Calculated properties

compound; space group; case; functional; remark; result
NiAl (nickel monoaluminide); Pm-3m; (4 4 -1)-oriented surface, unreconstructed, vicinal to (110), most stable step-edge termination (PBEsol, mid-range chemical potentials), lowest-coordinated atom 7-fold Al, excess of 0.5 Al atoms per period relative to bulk plus terraces; r2SCAN+rVV10 on rescaled PBEsol geometries; not checked against measurements; E_surf (chemical potentials midway between the pure elements' limits) 2.15 J m-2
TiSi2 (titanium disilicide); Fddd; (111) face, outer planes as cut: Si/Ti/Ti/Si at depths of 0.0/0.3/1.3/1.6 Å, axes: 4.8 × 8.3 × 8.5 Å; optB88-vdW//rev-vdW-DF2; "not checked against measurements; in this method the crystal is unstable against its neighbouring phases"; E_surf (at mid-range chemical potentials) 2.07 J m-2